Relaxed structures from a DFT study of these cases:
- an O vacancy with added 2 F near the interface of Al2O3 on Ga-terminated GaAs(001)
- an O vacancy near the interface of Al2O3 on Ga-terminated GaAs(001)

They can include metastable forms and reference structures, such as a clean host or a free molecule. Learned potentials proposed many of the starting structures, and made any amorphous part.

A periodic cell (Al56As48F2Ga56H2O94), relaxed in r2SCAN:
258
Lattice="11.3358 0 0 0 11.3358 0 -0.0466 0.1965 31.2178" pbc="T T T"
Ga 8.658 8.693 0.164
Ga 2.56 8.816 0.236
Ga 8.152 2.743 0.266
O 1.706 4.068 0.265
Ga 5.784 5.5 0.326
Ga 0.122 11.249 0.317
Ga 5.257 0.465 0.502
Ga 2.848 2.893 0.995
As 9.81 4.281 1.382
As 1.254 7.14 1.475
As 7.059 7.254 1.49
As 4.096 10.039 1.706
As 9.89 10.046 1.744
As 1.329 1.315 1.924
As 6.96 1.449 1.879
As 4.361 4.431 1.956
Ga 8.452 5.72 2.915
Ga 11.209 2.947 2.992
Ga 2.685 5.827 3.04
Ga 5.6 8.586 3.005
Ga 11.286 8.514 3.054
Ga 8.44 0.025 3.2
Ga 5.691 2.95 3.332
Ga 2.776 11.322 3.3
As 1.32 4.325 4.448
As 9.843 7.096 4.444
As 9.84 1.538 4.511
As 4.157 7.204 4.467
As 6.991 9.933 4.531
As 4.197 1.482 4.612
As 7.13 4.41 4.57
As 1.316 9.896 4.587
Ga 11.25 0.068 5.913
Ga 2.727 2.917 5.933
Ga 11.257 5.716 5.904
Ga 5.583 5.773 5.895
Ga 8.432 8.501 5.904
Ga 5.615 0.047 5.983
Ga 8.465 2.922 5.977
Ga 2.776 8.547 5.982
As 4.183 4.33 7.317
As 9.842 9.955 7.308
As 1.334 1.466 7.35
As 7.035 1.486 7.363
As 9.876 4.315 7.383
As 1.34 7.118 7.352
As 7.001 7.136 7.361
As 4.185 9.973 7.386
Ga 8.449 11.367 8.742
Ga 5.583 2.898 8.754
Ga 11.259 2.866 8.784
Ga 2.774 5.722 8.756
Ga 8.418 5.706 8.777
Ga 5.603 8.558 8.792
Ga 11.262 8.559 8.756
Ga 2.756 11.388 8.785
As 1.364 4.289 10.146
As 9.853 1.413 10.192
As 4.191 1.466 10.181
As 7 4.287 10.202
As 9.831 7.146 10.172
As 4.162 7.152 10.192
As 1.341 9.958 10.206
As 7.044 9.976 10.175
Ga 11.287 5.719 11.531
Ga 8.389 2.79 11.589
Ga 2.747 2.874 11.57
Ga 5.586 5.747 11.597
Ga 8.432 8.56 11.616
Ga 5.63 11.378 11.589
Ga 2.754 8.551 11.656
Ga 11.272 11.36 11.653
As 9.892 4.226 12.865
As 1.382 1.461 13.033
As 4.135 4.314 12.953
As 1.312 7.091 13.034
As 6.964 7.2 13.024
As 4.233 9.984 13.022
As 6.999 1.401 13.093
As 9.873 9.912 13.083
Ga 8.437 5.631 14.155
Ga 2.895 0.115 14.442
Ga 5.487 2.893 14.371
Ga 11.263 2.896 14.392
Ga 2.755 5.687 14.434
Ga 11.269 8.477 14.539
Ga 8.415 11.241 14.526
Ga 5.512 8.562 14.577
As 6.967 4.384 15.557
As 9.718 6.903 15.747
As 9.875 1.444 15.797
As 1.54 9.956 15.795
As 1.349 4.243 15.895
As 3.99 7.144 15.922
As 4.133 1.625 15.971
As 7.013 9.896 16.065
Ga 8.254 2.883 16.867
Ga 0.232 0.22 17.039
Ga 5.633 5.769 17.057
F 9.942 9.375 17.075
Ga 5.857 0.413 17.206
Ga 11.25 5.715 17.192
Ga 8.203 8.008 17.315
Ga 2.431 2.75 17.58
Ga 2.907 8.864 17.629
O 7.037 1.782 17.872
F 0.586 7.709 17.908
H 5.043 4.66 18.01
O 6.684 7.065 17.968
O 1.395 1.28 18.178
O 8.756 3.691 18.428
O 4.487 8.511 18.588
Al 10.776 8.88 18.621
O -0.003 10.552 18.584
O 4.861 11.307 18.7
O 11.247 5.058 18.881
O 9.266 7.929 18.915
O 2.833 3.936 18.97
O 2.503 10.041 19.186
Al 7.585 2.458 19.487
Al 5.852 7.611 19.526
Al 1.279 11.333 19.566
Al 10.046 3.875 19.695
Al 4.205 9.815 19.809
Al 4.39 4.122 20.041
Al 5.246 0.891 20.112
O 6.429 3.809 20.053
Al 1.401 4.789 20.093
O 4.882 6.061 20.145
O 1.909 6.661 20.182
O 6.953 0.825 20.328
O 9.166 2.327 20.317
O 0.37 3.205 20.369
O 6.102 9.371 20.439
O 7.284 6.934 20.487
O 11.224 8.623 20.459
Al 8.825 7.728 20.634
O 4.37 2.318 20.696
Al 7.254 5.205 20.821
O 9.055 4.934 20.856
O 10.952 11.341 20.885
O 1.923 0.918 21.007
Al 3.466 6.727 21.009
O 3.91 8.465 21.124
O 8.739 9.436 21.112
Al 7.344 10.57 21.223
O 4.345 11.099 21.19
O 3.057 4.706 21.256
Al 0.589 7.166 21.279
Al 9.755 1.16 21.397
O 0.293 5.401 21.559
Al 10.431 9.819 21.561
Al 0.912 2.209 21.671
Al 3.436 1.254 21.84
O 9.83 7.188 22.084
O 8.555 0.308 22.256
Al 5.06 9.285 22.269
Al 10.01 5.324 22.375
O 6.742 5.215 22.527
O 10.781 1.917 22.647
O 2.186 2.764 22.812
O 3.558 6.593 22.886
O 1.068 7.744 22.918
O 6.485 10.353 22.864
Al 2.977 4.509 23.017
O 6.056 7.893 23.052
O 6.677 2.144 23.279
O 9.029 3.907 23.329
Al 5.39 6.21 23.332
O 10.746 9.691 23.314
O 4 0.889 23.479
Al 7.24 3.825 23.521
O 4.615 4.401 23.627
O 3.731 9.436 23.577
Al 7.665 0.374 23.782
Al 10.671 7.662 23.781
Al 2.642 7.955 23.755
Al 9.841 2.505 24.025
O 10.686 5.862 24.004
Al 7.16 8.875 24.111
O 1.489 0.714 24.267
Al 5.348 1.653 24.298
Al 3.084 10.921 24.449
O 2.02 4.469 24.544
Al 0.376 10.69 24.452
Al 1.538 2.597 24.61
O 8.255 10.218 24.592
O 8.753 7.827 24.701
O 8.766 1.429 24.858
O 11.163 3.119 24.983
O 1.765 9.707 24.984
O 5.292 6.309 25.086
O 6.425 0.523 25.228
O 6.811 4.24 25.165
Al 4.999 4.48 25.416
Al 10.875 4.846 25.389
O 2.318 7.206 25.428
O 4.683 2.674 25.54
O 11.026 8.191 25.543
Al 9.493 9.394 25.508
O 6.112 8.976 25.633
O 10.622 10.792 25.822
O 3.982 11.408 25.944
Al 2.241 5.491 25.998
Al 1.337 8.486 26.206
O 9.389 5.156 26.318
Al 7.796 1.169 26.434
O 2.03 2.323 26.372
Al 5.848 7.354 26.351
Al 5.647 10.542 26.381
Al 8.953 7.114 26.503
Al 3.702 1.744 26.612
Al 7.603 4.588 26.72
O 3.739 4.893 26.651
O 0.628 5.27 26.734
O 7.332 6.524 26.836
O 7.92 2.801 27.052
O 8.884 8.93 27.103
O 4.6 7.245 27.59
Al 10.542 11.1 27.551
O 6.68 11.507 27.627
O 2.085 9.033 27.734
O 9.08 0.699 27.805
Al 0.862 2.313 27.769
O 6.043 4.542 27.802
O 4.828 9.85 27.856
O 0.703 0.569 28.019
O 10.676 3.182 27.99
O 9.952 6.932 27.99
Al 10.414 5.193 28.091
O 4.347 1.688 28.229
Al 4.506 5.549 28.271
Al 9.017 2.673 28.436
Al 3.736 8.553 28.386
O 11.01 9.714 28.515
O 8.629 4.535 28.745
Al 9.661 8.558 28.767
Al 4.833 11.326 28.781
Al 1.422 10.361 28.916
O 1.855 2.841 29.124
O 3.059 5.361 29.164
Al 7.694 11.463 29.227
Al 6.952 4.877 29.29
O 3.021 11.294 29.296
Al 3.13 1.722 29.542
O 0.108 5.357 29.581
O 5.695 6.059 29.736
O 8.424 9.848 29.719
Al 1.714 4.572 29.809
O 8.287 1.856 29.88
O 3.488 8.478 30.061
O 6.009 11.454 30.097
H 10.766 0.957 30.404
O 9.781 7.725 30.469
O 1.167 10.143 30.704
O 6.893 4.221 30.919
O 3.93 1.964 31.068
Ga 10.853 6.258 31.139

A periodic cell (Al56As48F2Ga56H2O94), relaxed in r2SCAN:
258
Lattice="11.3358 0 0 0 11.3358 0 -0.0466 0.1965 31.2178" pbc="T T T"
O 1.752 4.105 0.241
Ga 8.669 8.704 0.183
Ga 8.159 2.755 0.278
Ga 5.787 5.529 0.333
Ga 2.603 8.82 0.251
Ga 0.148 11.258 0.326
Ga 5.269 0.481 0.489
Ga 2.877 2.921 0.975
As 9.822 4.302 1.392
As 1.273 7.159 1.478
As 7.069 7.281 1.497
As 4.116 10.072 1.717
As 9.907 10.071 1.748
As 1.352 1.353 1.913
As 6.966 1.466 1.885
As 4.374 4.457 1.962
Ga 8.475 5.76 2.919
Ga 11.238 2.986 2.99
Ga 2.708 5.862 3.043
Ga 5.628 8.629 3.01
Ga 11.317 8.551 3.052
Ga 8.466 0.063 3.2
Ga 2.801 0.037 3.299
Ga 5.717 2.987 3.331
As 9.87 7.146 4.446
As 9.867 1.586 4.504
As 1.346 4.37 4.45
As 4.183 7.25 4.462
As 7.02 9.981 4.535
As 4.222 1.533 4.614
As 7.154 4.455 4.567
As 1.342 9.946 4.583
Ga 11.285 0.129 5.905
Ga 2.763 2.979 5.934
Ga 5.618 5.833 5.889
Ga 11.296 5.777 5.901
Ga 8.471 8.564 5.907
Ga 5.652 0.107 5.98
Ga 8.504 2.983 5.969
Ga 2.813 8.607 5.971
As 1.367 1.533 7.343
As 4.22 4.401 7.314
As 1.384 7.184 7.347
As 9.879 10.032 7.31
As 7.073 1.556 7.357
As 9.912 4.382 7.374
As 7.035 7.202 7.353
As 4.219 10.037 7.376
Ga 8.496 0.124 8.744
Ga 5.631 2.981 8.744
Ga 11.315 8.641 8.741
Ga 2.799 0.129 8.769
Ga 11.306 2.95 8.773
Ga 2.825 5.803 8.759
Ga 8.463 5.786 8.764
Ga 5.645 8.634 8.78
As 1.406 4.376 10.14
As 9.882 7.233 10.146
As 9.898 1.524 10.195
As 4.231 1.553 10.158
As 7.05 4.376 10.193
As 4.219 7.235 10.199
As 1.392 10.043 10.196
As 7.083 10.062 10.157
Ga 0 5.822 11.515
Ga -0.007 0.13 11.627
Ga 5.675 0.142 11.559
Ga 8.455 2.926 11.603
Ga 2.798 2.962 11.553
Ga 5.659 5.837 11.603
Ga 8.488 8.653 11.579
Ga 2.811 8.648 11.652
As 4.188 4.403 12.93
As 9.938 4.389 12.9
As 1.43 1.557 13.02
As 1.354 7.193 13.018
As 7.071 7.291 13.018
As 9.914 10.024 13.037
As 4.294 10.096 13.006
As 7.05 1.507 13.056
Ga 5.563 3.001 14.34
Ga 8.575 5.836 14.279
Ga 2.929 0.198 14.433
Ga -0.012 3.022 14.361
Ga 2.812 5.785 14.401
Ga -0.001 8.633 14.487
Ga 5.633 8.677 14.506
Ga 8.475 11.373 14.475
As 7.046 4.49 15.538
As 9.898 1.592 15.762
As 4.114 7.269 15.79
As 1.585 10.01 15.776
As 4.219 1.709 15.926
As 1.395 4.354 15.859
As 9.868 7.165 15.902
As 7.109 10.016 16.043
Ga 0.289 0.352 16.889
Ga 8.241 2.963 16.9
Ga 5.676 5.875 16.986
Ga 5.873 0.457 17.213
Ga 0.139 5.908 17.253
Ga 8.191 8.158 17.398
Ga 2.549 2.878 17.473
Ga 2.853 8.654 17.57
F 1.376 7.356 17.68
O 7.041 1.818 17.878
O 6.716 7.159 17.94
O 1.543 1.335 18.004
H 5.043 4.847 17.975
O 8.69 3.793 18.45
O 11.282 10.744 18.489
O 4.422 8.378 18.61
O 4.859 11.309 18.683
O 2.872 4.001 18.919
O 11.228 5.163 18.906
O 9.192 8.369 18.975
O 2.509 9.995 19.039
Al 1.476 11.385 19.29
Al 7.5 2.447 19.52
Al 5.863 7.586 19.531
Al 10.174 9.83 19.472
F 8.552 10.717 19.546
Al 10.015 3.9 19.655
Al 4.177 9.761 19.747
Al 5.132 0.899 20.129
O 6.349 3.813 20.067
Al 4.338 4.13 20.08
Al 1.336 4.85 20.126
O 9.142 2.279 20.224
O 4.852 6.085 20.239
O 0.334 3.217 20.269
O 1.77 6.733 20.311
O 6.807 0.939 20.447
O 7.362 6.876 20.403
O 6.041 9.349 20.372
O 4.223 2.307 20.699
Al 8.891 7.703 20.718
Al 7.257 5.177 20.821
O 10.848 8.619 20.763
O 1.755 0.867 20.896
O 9.046 4.851 20.891
O 10.622 11.024 20.892
Al 3.385 6.786 21.016
O 3.813 8.508 21.13
Al 7.307 10.532 21.091
O 4.208 11.074 21.14
O 2.96 4.699 21.228
Al 9.646 1.079 21.297
Al 0.421 7.146 21.426
Al 0.834 2.228 21.581
O 0.275 5.312 21.647
O 8.454 9.168 21.62
Al 3.284 1.211 21.821
Al 10.047 9.813 22.04
O 9.802 7.011 22.208
O 8.538 0.202 22.261
Al 4.953 9.311 22.269
Al 9.982 5.196 22.441
O 10.72 1.82 22.529
O 6.746 5.194 22.529
O 2.115 2.688 22.752
O 6.368 10.382 22.83
O 3.475 6.571 22.882
Al 2.912 4.489 22.984
O 5.968 7.88 22.986
O 0.961 7.704 23.052
O 6.631 2.09 23.265
O 8.99 3.803 23.33
Al 5.342 6.187 23.268
O 3.916 0.828 23.447
Al 7.199 3.771 23.508
O 4.573 4.38 23.541
O 3.637 9.389 23.603
O 10.649 9.655 23.641
Al 7.574 0.326 23.756
Al 2.579 7.89 23.805
Al 9.816 2.386 23.969
Al 10.61 7.482 23.956
Al 7.1 8.869 23.994
O 10.675 5.698 24.089
O 1.457 0.66 24.291
Al 5.28 1.582 24.255
O 2.022 4.375 24.543
Al 3.043 10.871 24.478
Al 1.524 2.531 24.603
O 8.188 10.165 24.56
Al 0.376 10.666 24.645
O 8.794 7.768 24.713
O 8.727 1.352 24.834
O 11.133 2.996 24.945
O 5.258 6.27 25.026
O 1.747 9.678 25.135
O 6.378 0.495 25.221
O 6.757 4.18 25.151
Al 4.947 4.444 25.334
O 4.605 2.641 25.46
Al 10.83 4.692 25.471
O 2.296 7.133 25.475
Al 9.469 9.378 25.481
O 6.077 8.938 25.57
O 11.011 8.071 25.684
O 10.559 10.78 25.931
O 3.966 11.383 25.938
Al 2.218 5.405 26.014
Al 5.828 7.316 26.29
Al 1.323 8.396 26.3
Al 7.766 1.136 26.425
O 1.998 2.271 26.379
O 9.358 5.076 26.377
Al 5.631 10.493 26.361
Al 8.941 7.099 26.524
Al 3.683 1.722 26.597
O 3.751 4.84 26.626
Al 7.553 4.548 26.698
O 0.621 5.147 26.762
O 7.309 6.48 26.779
O 7.903 2.767 27.049
O 8.861 8.904 27.104
O 4.611 7.213 27.564
Al 10.501 11.067 27.648
O 6.659 11.468 27.614
Al 0.845 2.275 27.791
O 6.05 4.506 27.828
O 2.082 8.958 27.817
O 4.817 9.814 27.841
O 9.039 0.678 27.854
O 10.65 3.125 28.009
O 9.879 6.881 28.04
O 0.683 0.532 28.064
Al 10.345 5.142 28.147
O 4.348 1.674 28.205
Al 4.513 5.521 28.246
Al 3.76 8.503 28.415
Al 8.986 2.631 28.452
O 10.998 9.668 28.568
O 8.63 4.478 28.817
Al 9.631 8.527 28.783
Al 4.833 11.301 28.755
Al 1.426 10.33 28.941
O 1.86 2.831 29.121
O 3.027 5.386 29.09
Al 7.676 11.445 29.232
Al 6.948 4.851 29.316
O 3.028 11.283 29.287
Al 3.14 1.712 29.529
O 0.092 5.338 29.592
O 5.683 6.041 29.735
O 8.409 9.83 29.728
Al 1.713 4.576 29.779
O 8.26 1.84 29.91
O 3.568 8.471 30.103
O 5.996 11.443 30.085
H 10.782 0.952 30.407
O 9.782 7.721 30.497
O 1.198 10.142 30.729
O 3.947 1.98 31.049
O 6.888 4.232 30.957
Ga 10.864 6.26 31.151

A periodic cell (Al56As48F2Ga56H2O94), relaxed in r2SCAN:
258
Lattice="11.3358 0 0 0 11.3358 0 -0.0466 0.1965 31.2178" pbc="T T T"
Ga 8.664 8.695 0.167
Ga 2.572 8.818 0.24
Ga 8.16 2.744 0.269
O 1.726 4.082 0.259
Ga 5.791 5.504 0.328
Ga 0.129 11.251 0.316
Ga 5.266 0.469 0.5
Ga 2.861 2.902 0.991
As 9.816 4.287 1.385
As 1.261 7.146 1.475
As 7.064 7.262 1.488
As 4.103 10.05 1.708
As 9.896 10.054 1.741
As 1.337 1.326 1.916
As 6.966 1.455 1.881
As 4.369 4.439 1.958
Ga 8.46 5.735 2.918
Ga 11.221 2.958 2.991
Ga 2.695 5.838 3.04
Ga 5.611 8.599 3.006
Ga 11.297 8.528 3.052
Ga 8.451 0.037 3.2
Ga 5.702 2.962 3.333
Ga 2.785 11.34 3.299
As 1.332 4.339 4.446
As 9.852 7.117 4.443
As 9.85 1.553 4.507
As 4.166 7.219 4.464
As 7.002 9.949 4.531
As 4.205 1.5 4.611
As 7.138 4.427 4.568
As 1.325 9.915 4.584
Ga 11.263 0.089 5.913
Ga 2.741 2.939 5.937
Ga 11.272 5.737 5.898
Ga 5.594 5.795 5.895
Ga 8.447 8.526 5.909
Ga 5.629 0.069 5.98
Ga 8.478 2.943 5.971
Ga 2.788 8.568 5.976
As 1.343 1.491 7.349
As 4.195 4.356 7.321
As 1.354 7.139 7.346
As 9.855 9.985 7.315
As 7.048 1.514 7.359
As 9.888 4.34 7.371
As 7.014 7.159 7.358
As 4.197 9.996 7.377
Ga 8.467 0.076 8.748
Ga 2.773 0.077 8.775
Ga 5.603 2.928 8.756
Ga 11.271 2.902 8.778
Ga 8.434 5.73 8.77
Ga 2.788 5.753 8.761
Ga 5.618 8.588 8.785
Ga 11.279 8.579 8.752
As 1.367 4.327 10.145
As 4.201 1.497 10.17
As 9.86 1.476 10.199
As 7.026 4.317 10.204
As 4.189 7.179 10.193
As 9.846 7.166 10.165
As 1.365 9.979 10.194
As 7.056 10.013 10.163
Ga 11.283 5.74 11.547
Ga 5.648 0.085 11.577
Ga 2.751 2.905 11.554
Ga 8.42 2.865 11.634
Ga 5.622 5.778 11.6
Ga 8.439 8.583 11.592
Ga 11.296 11.404 11.611
Ga 2.784 8.582 11.654
As 4.154 4.339 12.924
As 9.902 4.302 12.95
As 1.383 1.492 13.006
As 1.337 7.118 13.024
As 6.997 7.237 13.033
As 4.268 10.023 13.019
As 9.884 9.961 13.017
As 7 1.445 13.093
Ga 8.497 5.767 14.28
Ga 2.92 0.176 14.397
Ga 5.487 2.944 14.38
Ga 11.272 2.895 14.429
Ga 2.798 5.711 14.414
Ga 0.006 8.603 14.455
Ga 8.429 11.266 14.476
Ga 5.551 8.593 14.57
As 6.951 4.441 15.564
As 9.819 1.424 15.79
As 1.459 4.21 15.846
As 9.87 7.138 15.807
As 1.581 10.018 15.752
As 4 7.198 15.891
As 4.149 1.626 15.978
As 7.065 9.94 16.075
F 9.855 4.233 16.421
Ga 8.269 2.976 16.902
Ga 0.203 0.223 16.958
Ga 5.609 5.809 17.039
Ga 11.132 5.446 17.068
Ga 5.847 0.415 17.234
Ga 8.193 8.034 17.33
Ga 2.416 2.706 17.581
Ga 2.814 8.806 17.595
O 6.985 1.783 17.898
O 6.673 7.142 17.947
H 5.007 4.758 18.044
F 0.888 7.873 17.975
O 1.286 1.255 18.173
O 11.164 10.447 18.427
O 8.578 3.703 18.557
O 4.373 8.472 18.619
O 4.8 11.252 18.696
Al 11.028 8.773 18.848
O 11.188 5.041 18.869
O 9.402 8.026 18.871
O 2.8 3.885 18.988
O 2.357 10.03 19.181
Al 7.516 2.444 19.51
Al 5.824 7.628 19.531
Al 1.127 11.32 19.543
Al 9.974 3.863 19.708
Al 4.048 9.781 19.81
Al 5.2 0.818 20.115
O 6.333 3.787 20.113
Al 4.366 4.054 20.073
Al 1.345 4.762 20.068
O 4.899 6.098 20.192
O 1.852 6.616 20.237
O 9.109 2.304 20.347
O 0.314 3.176 20.35
O 6.907 0.769 20.35
O 7.326 6.915 20.407
O 6.063 9.317 20.456
Al 8.859 7.694 20.597
O -0.025 8.626 20.595
O 4.322 2.246 20.695
Al 7.212 5.201 20.809
O 10.892 11.286 20.78
O 9.023 4.925 20.884
O 1.848 0.895 20.999
Al 3.44 6.707 21.016
O 8.725 9.375 21.121
O 3.812 8.463 21.15
Al 7.321 10.516 21.218
O 4.277 11.037 21.194
O 3.07 4.684 21.257
Al 9.737 1.128 21.373
Al 0.566 7.088 21.398
O 0.287 5.311 21.617
Al 10.387 9.819 21.612
Al 0.891 2.223 21.665
Al 3.375 1.202 21.834
O 9.881 7.153 22.054
O 8.574 0.235 22.246
Al 5.014 9.276 22.252
Al 9.985 5.274 22.398
O 6.752 5.219 22.531
O 10.772 1.85 22.634
O 2.167 2.748 22.809
O 3.536 6.565 22.899
O 6.463 10.335 22.856
Al 2.972 4.496 23.017
O 1.048 7.69 23.009
O 6.03 7.879 23.033
O 6.676 2.116 23.265
O 9.022 3.863 23.326
Al 5.379 6.193 23.32
O 10.746 9.694 23.34
O 3.981 0.858 23.469
Al 7.229 3.804 23.509
O 4.619 4.379 23.611
O 3.718 9.409 23.604
Al 7.657 0.351 23.769
Al 10.648 7.628 23.831
Al 2.642 7.923 23.791
Al 9.841 2.463 24.014
O 10.643 5.83 24.024
Al 7.131 8.866 24.091
O 1.489 0.698 24.283
Al 5.335 1.626 24.277
Al 0.376 10.68 24.483
Al 3.077 10.899 24.466
Al 1.54 2.58 24.614
O 2.025 4.449 24.551
O 8.239 10.193 24.582
O 8.77 7.812 24.683
O 8.761 1.398 24.85
O 11.16 3.091 24.967
O 1.756 9.697 25.023
O 5.285 6.29 25.075
O 6.416 0.505 25.218
O 6.806 4.216 25.157
Al 4.995 4.459 25.401
Al 10.866 4.811 25.402
O 4.674 2.653 25.519
O 2.321 7.187 25.467
Al 9.476 9.386 25.513
O 11.016 8.173 25.576
O 6.103 8.959 25.623
O 10.602 10.783 25.834
O 3.981 11.395 25.948
Al 2.241 5.465 26.015
Al 1.331 8.466 26.236
O 9.384 5.133 26.33
Al 5.844 7.336 26.34
Al 7.79 1.154 26.428
O 2.028 2.312 26.377
Al 5.644 10.526 26.379
Al 8.954 7.098 26.505
Al 3.703 1.734 26.61
O 3.749 4.867 26.648
Al 7.596 4.571 26.712
O 0.623 5.24 26.738
O 7.33 6.505 26.815
O 7.921 2.786 27.045
O 8.867 8.909 27.102
O 4.606 7.231 27.587
Al 10.539 11.093 27.562
O 6.681 11.493 27.619
O 9.075 0.689 27.809
Al 0.863 2.303 27.776
O 6.048 4.526 27.803
O 2.087 9.015 27.759
O 4.829 9.837 27.856
O 0.703 0.557 28.023
O 10.674 3.165 27.992
O 9.942 6.916 27.997
Al 10.401 5.175 28.103
O 4.351 1.68 28.225
Al 4.509 5.536 28.266
Al 9.014 2.657 28.435
Al 3.744 8.536 28.397
O 11.007 9.699 28.511
O 8.631 4.517 28.754
Al 9.654 8.547 28.769
Al 4.829 11.313 28.781
Al 1.424 10.352 28.921
O 1.859 2.838 29.126
O 3.041 5.374 29.132
Al 7.692 11.455 29.226
Al 6.953 4.862 29.294
O 3.022 11.291 29.297
Al 3.136 1.719 29.542
O 0.103 5.347 29.584
O 5.689 6.042 29.733
O 8.425 9.841 29.716
Al 1.714 4.574 29.802
O 8.284 1.849 29.883
O 3.514 8.476 30.075
O 6.01 11.449 30.092
H 10.774 0.953 30.398
O 9.783 7.723 30.472
O 1.171 10.137 30.705
O 6.899 4.221 30.926
O 3.942 1.97 31.063
Ga 10.858 6.258 31.143
